DFT results

HfNbC$_2$ (P4/mmm) by r²SCAN -> colour CIELAB (L*) 64, colour CIELAB (a*) 1, colour CIELAB (b*) -8, colour CIELAB (C*) 8